Calculated properties

With DFT-PBE, we obtain for Sr2GaTaO6 (I4/m) (-1% uniaxial strain along [001]) a strain energy E_s of 0.741 meV/atom and a uniaxial stress (tension positive) of -1.934 GPa.